Computed values

HSE06 run on cubic ordered Mg0.75Cd0.25Te (P-43m, cubic), Sr_Cd, alloy with an ordered atomic arrangement (remark: this charge state isn't settled) finished: nearest-neighbor Sr-Te distance (charge state 0) = 3.12 Å, off-centre displacement of the Sr atom at charge 0 = 0.01 Å